1. Y4Ge3S12 (No. 161): DFT (r2SCAN) G 16.1 GPa, Young's modulus of elasticity 44.2 GPa, Poisson ratio 0.37, mass per unit volume 3.86 g/cm^3, hydrostatic bulk modulus 56.2 GPa, universal anisotropy index (5G_V/G_R + K_V/K_R − 6) 2.2